Calculated properties

When a surface W atom (bonded to H and 10 W, and to C of the adsorbate; level with the adsorbate-free surface's top heavy atom; one of 2 alike) beside intact adsorbed tricarbonyl(1,3-cyclohexadiene)ruthenium on bare W(110) (coverage 0.88 per nm²) is calculated with PBEsol ΔSCF on r2SCAN+rVV10 geometries (remark: its lab check passed, but had no case like this; partly dissociated, with a bond stretched by over 18%), the binding energy of the W 4f7/2 photoemission line (zero at the Fermi level, calibrated using one measured line) is 31.18 eV and the W 4f7/2 core-level shift with respect to the substrate line is -0.21 eV.